Computed values

transition-state theory on r2SCAN+rVV10 gives RuO4 adsorbed on a full inhibitor layer of 1,2,4-triazole (bound by triazole + OH* → C2H2N3* + H2O; 3.4 per nm²) on amorphous SiO2 with 4.1×10¹⁴ OH/cm² (1.45 nm² supercell, gas pressure 10 Pa) (remark: not checked against measurements; one patch of a glass that a learned potential made; the slab has a lower form; with estimated vibrations) a log10 θeq of the intact molecule at 250 °C, neglecting reactions of -7.0.